| Crystal | Space group | Case | Functional | Remark | Lattice thermal conductivity at 200 K [W/(m K)] | Lattice thermal conductivity at 400 K [W/(m K)] | Lattice thermal conductivity at 600 K [W/(m K)] |
|---|---|---|---|---|---|---|---|
| diamond-cubic Ge | - | substitutional P atom, defects of charge +1 at 1 × 10²⁰ cm⁻³, no scattering by free electrons or holes | r2SCAN + T-matrix and Boltzmann transport | this method missed its lab check on dopants that give free carriers | 80.5 | 39.8 | 26.1 |
| GaInO4Zn | R3m | Sb substitutional on Ga, ordered cell, q = +2, no phonon-electron scattering, n_def = 1e20 cm⁻³, isotropic average | HSE06 (partly with r2SCAN force constants) + T-matrix and Boltzmann transport | the same calculation in r2SCAN missed its lab check on dopants that give free carriers; the defect's scattering is probably a little low; the real, disordered material conducts heat much less well | 37.2 | 16.2 | 10.4 |
| zinc-blende GaP | F-43m | As substitutional on Ga, neutral defects at 1e20 cm⁻³ | PBEsol (partly with r2SCAN force constants) + T-matrix and Boltzmann transport | the same calculation in r2SCAN missed its lab check; from a small supercell, whose images affect the defect strongly; the force constants are rough | 36.9 | 21.5 | 15.5 |
| 4H-SiC | P63mc | La on C's site, 4H polytype, hexagonal (h) C site, charge -1, La relaxed off the site, no free-carrier scattering, 1e20 defects/cm³, averaged over directions | r2SCAN + T-matrix and Boltzmann transport | this method missed its lab check on dopants that give free carriers; the defect's scattering is probably a little low | 165 | 90.7 | 67.9 |